Calculated properties

With r2SCAN meta-GGA, we obtain for the (010) surface of Sn2Sb2Se5 (Cm) (5.9 Å film) an ionization energy of 4.98 eV.